First-principles data

Within HSE, the point defect Zn_Ba in rhombohedral barium titanate [No. 160] (remark: the carriers may be the host's own; a charge may not be stable) is found to have a q_max (stable charge states) of 4 e.